Fe on Si's site in 4H-SiC (space group P63mc) (4H polytype, hexagonal (h) Si site, charge -1, 5 unpaired electrons, no free-carrier scattering, 1e20 defects/cm³, averaged over directions) was studied in HSE06 (partly with r2SCAN force constants) + T-matrix and Boltzmann transport (remark: the same calculation in r2SCAN missed its lab check on dopants that give free carriers; leaves out scattering by the defect's spin or reorientation), where its lattice thermal conductivity κL at 300 K in the mass-only approximation for defect scattering equals 304 W/m-K.